Computed values

NaHZnP2O7 [P-1] by HSE06@PBE → calculated E_g 6.45 eV